Q: What does LDA give for SrZn2P in #119 (remark: doubtful: it includes the strain energy of another functional's geometry)?
A: The formation energy is -0.44 eV/atom.

Task: estimate the PET-OMat-S+D3(BJ) (machine-learned potential) result for Li4CaSb2 in #166.
Answer: bulk modulus 35 GPa